Compound & Symmetry & Theory & Result & experimental value \\
\hline
cubic LiTl2GaF6 & Fm-3m & DFT (r2SCAN) & volume 13.8 Å³/atom & - \\
tetragonal V2O5 & P4/nmm & r2SCAN+rVV10 & enthalpy of formation -2.47 eV atom⁻¹ & V2O5 (orthorhombic, Pmmn): formation enthalpy = -1551 kJ/mol (298 K) \\